Crystal	Space group	Case	Theory	Remark	Result	experiment
Sc-doped wurtzite GaN with Sc on 25% of cation sites	-	biaxially strained (+2%) (0001) film, single Ga<sub>36</sub>Sc<sub>12</sub>N<sub>48</sub> SQS, coherent polarization reversal through the layered hexagonal phase	DFT (LDA)	the same calculation in r2SCAN+rVV10 missed its lab check; real films switch at far lower fields	intrinsic switching field from the maximum slope of the energy path, forward 22.9 MV/cm; backward intrinsic coercive field (maximum-slope estimate from the switching path) 22.9 MV/cm	-
an isolated pair of neutral Cl and Ga atoms	-	lowest electronic state found, classical scattering by the repulsive part of the potential, Cl striking Ga at rest, by laboratory energy	scalar-relativistic r2SCAN	not checked against measurements	stopping cross section due to elastic nuclear collisions at 151 eV 225 eV Å²; stopping cross section due to elastic nuclear collisions at 453 eV 393 eV Å²; stopping cross section due to elastic nuclear collisions at 1508 eV 679 eV Å²; stopping cross section due to elastic nuclear collisions at 4525 eV 975 eV Å²	-
AB-type thermal ALD of NiAl on Al/Ni-terminated NiAl(110) (A = Ni(CO)<sub>4</sub>, B = Al(CH<sub>3</sub>CH(CH<sub>2</sub>)CH<sub>3</sub>)3)	-	doses: 10 Pa for 2 s then 100 Pa for 10 s, with 5 s purges	a mean-field microkinetic model on r2SCAN+rVV10//rev-vdW-DF2 (worse than guessing on published processes)	this model missed its lab check; growth from the precursor alone may be false; the model has no sink for the precursor's carbon, so any that stays limits growth; no growth of NiAl, with solid C favoured; that may be false, as this functional puts deposition too far uphill; a gap in growth may be false, as a full layer can jam in the model	net Al deposition per ALD cycle at 200 °C 0.00 atoms/nm²; net Ni deposition per ALD cycle at 200 °C 0.024 atoms/nm²	-
MoF6 adsorbed on TiN(111), with a full layer of O in the places of the next N, and H on one O in three	-	coverage 1.08 per nm², intact	rev-vdW-DF2	not checked against measurements; an idealized termination; a bond of the surface opens	adsorbate binding energy E<sub>b</sub> (more negative = stronger binding) -1.45 eV	-
SiH2I2 adsorbed on Co/Si-terminated CoSi(100)	-	-	optB88-vdW//rev-vdW-DF2	the same calculation in rev-vdW-DF2 missed its lab check; an adsorbate has partly split; some starts fell apart, so it may be short-lived	adsorption energy ΔE<sub>ads</sub> (exothermic negative) -2.39 eV; E<sub>f</sub> [HI(g)/SiH<sub>4</sub>(g)/H<sub>2</sub>(g) reference] -3.76 eV	-
hydrogenated silicon nitride glass (SiN:H, H atomic fraction 20%) represented by Si<sub>44</sub>N<sub>62</sub>H<sub>26</sub>	-	reaction Si-H + H2S → Si-SH + H2 of one molecule with one Si-H bond, at one 1.48 Å bond picked for a low transition state, with the attacked Si bonded to 1 H and 3 N, and the leaving H to 1 Si, with the molecule beside it, before it reacts	r2SCAN+rVV10	the glass is a bond-switching model	distance between the attacked Si and the leaving H 1.48 angstrom; distance of the molecule's sulfur atom from the attacked silicon atom 5.00 angstrom; d(S_molecule–H_transferred) 1.36 angstrom; distance d between the departing hydrogen and the hydrogen being transferred 4.11 angstrom	-
pristine RuAl(110)	-	surface Ru atom (bonded to H, 6 Al and 4 Ru, and to C of the adsorbate; 0.1 Å above the adsorbate-free surface's top heavy atom; one of 2 alike) beside reacted GaEt3 (split into C2H5Ga (on Al and Ru) and 2 × C2H5 (on Ru)), coverage 1.00 × 10¹⁴ cm⁻²	r2SCAN ΔSCF on r2SCAN+rVV10 geometries	its lab check passed, but had no case like this; its calibration, in a metal, may not carry over; other products may be lower	Ru 3d5/2 core-level binding energy relative to E<sub>F</sub> (calibrated against one experimental peak) 278.74 eV	-
amorphous Si<sub>3</sub>N<sub>4</sub> with 4.3×10¹⁴ cm⁻² NH<sub>2</sub> and 4.3×10¹⁴ cm⁻² NH	-	reaction [CH3O3S]* + MoO2Cl2 → Cl* + [CH3O3S]MoO2Cl at a full inhibitor layer of methanesulfonic acid (bound by MeSO3H + NH2* → CH3SO3* + NH3; 3.4 per nm²), 1.16 nm² periodic slab, gas held at 10 Pa	transition-state theory on rev-vdW-DF2//r2SCAN+rVV10	not checked against measurements; from a constrained structure, not a true saddle; its edge-sharing tetrahedra may be unusually reactive; one patch of a glass that a learned potential made; the slab has a lower form; with estimated vibrations	log₁₀ of the net reaction rate per surface site (s⁻¹) at 250 °C, side reactions ignored -18.0; log₁₀ of the net reaction rate per surface site (s⁻¹) at 400 °C, side reactions ignored -14.2; log₁₀ of the net reaction rate per surface site (s⁻¹) at 550 °C, side reactions ignored -11.7	-
SiCl<sub>4</sub> on clean Ag(111)	-	undissociated, 0.87 molecules/nm²	r2SCAN+rVV10	at best metastable, as a reacted form is lower in r2SCAN+rVV10	E<sub>def</sub>,surf 0.00 eV; E<sub>def</sub>(adsorbate) 0.00 eV; interaction energy between the deformed adsorbate and the deformed surface -0.51 eV; nonlocal correlation contribution to the adsorption energy (dispersion) -0.38 eV; ΔE<sub>ZPE</sub> on adsorption 0.01 eV; highest-frequency harmonic mode of the adsorbate 615 cm⁻¹	-
polar orthorhombic Hf<sub>0.25</sub>Zr<sub>0.75</sub>O<sub>2</sub> (space group 29) with cation-site Ca at 3.12% and compensating O vacancies on 1.56% of the O sublattice	-	at zero stress, single quasirandom Zr<sub>24</sub>Hf<sub>7</sub>CaO<sub>63</sub> supercell without domain walls, tensor axes: 1 long axis, 3 along P (P = 0 in fluorite)	hybrid DFT (HSE06)	not checked against measurements	elastic tensor component C<sub>11</sub> 346 GPa; elastic tensor component C<sub>22</sub> 392 GPa; elastic tensor component C<sub>33</sub> 392 GPa; elastic tensor component C<sub>23</sub> 129 GPa; elastic tensor component C<sub>13</sub> 103 GPa; elastic tensor component C<sub>12</sub> 135 GPa	-
the aqueous cleavage of the Si-O bond of Si(OH)2-O in the ring Si(OH)2O(Si(OH)2O)3 (a cluster model of SiO2) by HF2⁻	-	3 further explicit waters, etchant at 1 mol/L, an alternative to the lowest path found, associative path	r2SCAN-D4/SMD//B3LYP-D4	this method missed its lab check	maximum Gibbs energy rise from the reactants or any minimum to a later transition state at 25 °C 52.4 kJ mol⁻¹	-
a-SiO<sub>2</sub> (4.1 OH/nm²)	-	surface O atom (bonded to Si, and to Hf of the adsorbate; 0.4 Å below the adsorbate-free surface's top heavy atom; one of 2 alike) beside the adsorbed product of the step (O)2Hf(NEtMe)2* + H2O → (O)2Hf(NEtMe)(OH)* + HNEtMe (earlier: Hf(NEtMe)4 binds at O-H and loses NEtMe as HNEtMe, then the grafted group loses NEtMe as HNEtMe to another O-H), coverage 0.69 × 10¹⁴ cm⁻²	HSE06 ΔSCF on r2SCAN+rVV10 geometries	its lab check passed, but had no case like this; one small patch, and a learned potential made the glass; the surface is metastable, as it has a lower form; the product may have lower forms	E<sub>B</sub>(O 1s) (adsorbate-free surface E<sub>vac</sub> = 0, calibrated to one experimental line) 536.99 eV; E<sub>B</sub>(O 1s) − E<sub>B</sub>(substrate O 1s) -1.18 eV	-
gas-phase reaction HCl + Si(CH3)(OSiH3)3 → CH4 + SiCl(OSiH3)3	-	second reactant: a molecular model of a methyl; surface modeled: a low-k organosilicate	r2SCAN-D4//ωB97X-D3(BJ)	not checked against measurements	enthalpy of activation at 298 K (singlet pathway, from separated reactants) 140.7 kJ mol⁻¹	-
gas-phase reaction Y(MeCp)3 + NH3 → Y(MeCp)2(NH2) + MeCpH	-	-	transition-state theory on ωB97M(2)//PBE0-D3(BJ)	not checked against measurements; the saddle lies below the separated products; the barrier from the reactants' complex may be much higher	log10 of the pseudo-first-order rate constant in s⁻¹ at 100 Pa of co-reactant and 200 °C -4.4; log10 of the pseudo-first-order rate constant in s⁻¹ at 100 Pa of co-reactant and 300 °C -3.1; log10 of the pseudo-first-order rate constant in s⁻¹ at 100 Pa of co-reactant and 400 °C -2.2	-
amorphous In-Ga mixed oxide with a molar In-to-Ga ratio of 1:1	-	Ga atom (bonded to 5 O; to 6 O without the defect; 2.19 Å from the defect) at an O vacancy (charge +2; the missing O was bonded to 1 In and 2 Ga; nearest metals In at 2.1 Å, Ga at 2.2 Å, Ga at 2.3 Å, Ga at 2.7 Å and Ga at 3.2 Å)	LAK on r2SCAN geometries	such values missed their lab check; a learned potential made the glass; includes a lasting rearrangement of the glass	⁷¹Ga quadrupole coupling C_Q (eQV_zz/h) 20.1 MHz	-
gaseous SiMe3(OCH2CF3)	-	name: trimethyl(2,2,2-trifluoroethoxy)silane	binary-encounter-Bethe (BEB) theory on Hartree-Fock orbitals with an ωB97M-V threshold	not checked against measurements	k<sub>ion</sub> (Maxwellian electrons, k<sub>BT</sub> = 2 eV) 1.9e-16 m³/s; k<sub>ion</sub> (Maxwellian electrons, k<sub>BT</sub> = 3 eV) 1.9e-15 m³/s; k<sub>ion</sub> (Maxwellian electrons, k<sub>BT</sub> = 5 eV) 1.6e-14 m³/s; k<sub>ion</sub> (Maxwellian electrons, k<sub>BT</sub> = 10 eV) 1e-13 m³/s	-
a single Cu adatom on W(110)	-	-	DFT-PBEsol	the same calculation in r2SCAN+rVV10 missed its lab check on barriers	minimum activation energy for surface diffusion by hopping 0.328 eV	-
isolated neutral V–As diatomic system	-	lowest electronic state found, relative to the separated-atom limit	scalar-relativistic CCSD(T)	not checked against measurements	V(r = 2 Å) -1.713 eV	-
iridium	Fm-3m	Cu diffusing by the vacancy mechanism, on the Ir sublattice, in a pair with one Ir vacancy	DFT (r2SCAN)	this method missed its lab check on differences between solutes	activation energy of diffusion with equilibrium vacancies 4.00 eV; activation energy of diffusion at a fixed vacancy concentration 2.34 eV	-
hydrogenated a-SiCN containing 21 atom % H (Si<sub>46</sub>N<sub>32</sub>C<sub>26</sub>H<sub>28</sub> supercell)	-	one CH4 molecule, bottleneck in one amorphous cell, ringed by 8 Si, 4 C and 4 N atoms, centred 1.51 Å from the closest atom of the unperturbed matrix, shortest contact d(H–H) = 1.81 Å, at the TS	r2SCAN+rVV10	the glass is a bond-switching model; for the intact gas, which may also react with the glass	ω<sub>harm</sub> of the guest (13th highest mode, fixed host) 270 cm⁻¹; ω<sub>harm</sub> of the guest (14th highest mode, fixed host) 180 cm⁻¹	-
isolated neutral Cl–Nb diatomic system	-	lowest state identified, atoms colliding head-on, vs. initial relative kinetic energy	scalar-relativistic MP2	not checked against measurements; less sure, as one determinant describes the pair poorly	distance of closest approach at 1 eV 1.711 angstrom; distance of closest approach at 3 eV 1.649 angstrom; distance of closest approach at 10 eV 1.504 angstrom	-
dissociation of gaseous ZrOF⁺ into ZrF and O⁺	-	-	ωB97M-V//ωB97X-D3(BJ)	not checked against measurements; a ground state's spin is unsure	reaction energy for dissociation at 0 K 14.21 eV	-
polar orthorhombic (Pca21) HfO2 with Mg on 3.12% of the cation sites and compensating vacancies on 1.56% of the O sites	-	(111) film at +1% biaxial strain, one quasi-random Hf31MgO63 cell, uniform polarization reversal with the polar and spacer layers swapping roles	DFT-PBEsol	not checked against measurements; another path to the same state is lower	polarization switching barrier 74.4 meV per formula unit	-
cobalt disilicide	Fm-3m	off-center substitutional F at the Co site	DFT (r2SCAN)	not checked against measurements	relative formation energy of F (most stable site = 0) under extreme Co-rich conditions, at which a native defect forms at no energy cost 0.00 eV; relative formation energy of F (most stable site = 0) under extreme Si-rich conditions, at which a native defect forms at no energy cost 0.00 eV; formation energy above that of the most favorable F site, for chemical potentials at the middle of their allowed range 0.00 eV	-
CH<sub>3</sub>I adsorbed on the Mo(110) surface	-	-	detailed balance with unit sticking on rev-vdW-DF2	this method missed its lab check on binding energies	lg(k<sub>des</sub>/s⁻¹) at T = 200 °C 2.0; lg(k<sub>des</sub>/s⁻¹) at T = 300 °C 4.2; lg(k<sub>des</sub>/s⁻¹) at T = 400 °C 5.7	-
CoCp2 adsorbed on Si(100)-(2×1), with one H on each dimer atom	-	undissociated, 0.85 molecules/nm²	r2SCAN+rVV10	the gap nearly closes, so it's sensitive to the cell and method	E<sub>def</sub>,surf 0.00 eV; E<sub>def</sub>(adsorbate) 0.00 eV; interaction energy between the deformed adsorbate and the deformed surface -0.50 eV; nonlocal correlation contribution to the adsorption energy (dispersion) -0.39 eV	-
cerium dioxide	Fm-3m	C1 (fluorite) crystal structure	DFT (r2SCAN)	-	lattice parameter a 5.440 angstrom	a = 5.42 Å (fluorite, high-surface-area catalyst powder aged at 600 C)
the gas-phase reaction ZrF(NMe2)3 → Zr(NMe2)3 + F	-	-	PBE0-D3(BJ)	-	interatomic distance from zirconium to the fluorine atom of the leaving ligand in the reactant 1.947 angstrom; sum of Wiberg-Mayer bond orders to the leaving ligand 0.72; relaxed force constant (1/compliance constant) of the scissile bond 317 N/m; net charge on the dissociating ligand in the undissociated reactant from Bader analysis -0.76 e; unrelaxed electronic dissociation energy 670 kJ mol⁻¹	-
amorphous In-Ga-Zn oxide (In:Ga:Zn = 5:1:6)	-	H atom (neighbours In at 1.89 Å (which has 4 O), Zn at 1.99 Å (3 O), In at 2.40 Å (4 O); nearest O at 2.62 and 2.67 Å) at an O vacancy holding one H (charge +1; as H on metal; the missing O was bonded to 2 In and 2 Zn; nearest metals Zn at 2.0 Å, In at 2.2 Å, Zn at 2.2 Å, In at 2.3 Å and Ga at 3.7 Å)	HSE06 on r2SCAN geometries	such values missed their lab check, which had only other elements; a learned potential made the glass	²H C_Q 0.036 MHz; η<sub>Q</sub> 0.63	-
HfF<sub>4</sub>(s)	C2/c	etch reaction HfF4(s) + 3 CH3SH(g) → HfF(SCH3)3(g) + 3 HF(g)	r2SCAN+rVV10	-	ΔE<sub>overall</sub> per atom removed 5.44 eV	-
dangling bond of C3≡Si• type near the SiO<sub>2</sub>/4H-SiC(1-100) interface	-	0.3 Å into the 4H-SiC from interface 2, total charge 0, reaction: Si• + H2 → Si-H + H	LC-ωPBE	one path at one site in one model; the same calculation in HSE06 missed its lab check	E<sub>a</sub> (forward) 0.69 eV	-
gas-phase dissociative electron attachment e⁻ + SiH3(dmp) → SiH2(dmp)⁻ + H	-	dmp: 3-dimethylaminopropyl	CCSD(T)//ωB97X-D3(BJ)	not checked against measurements	thermochemical threshold at 0 K 2.66 eV	-